Calculated properties

Crystal & Case & Theory & Remark & new O-C bond length in the product [Å] \\
\hline
a-SiO$_{2}$ surface at a coverage of 4.1 F nm⁻² & etch step (*O)SiF3 + CHF3(g) → *OCHF2 + SiF4(g) (CHF3 breaking the last Si-O back bond; once the site has reacted with 2 HF), at the Si that starts bonded to F at 1.56, F at 1.57, F at 1.57 and O at 1.60 Å, whose 1.60 Å bond breaks, 1.45 nm² cell & r2SCAN+rVV10 & one patch of a glass that a learned potential made; one site of one small amorphous model; the surface is metastable, as it has a lower form & 1.36 \\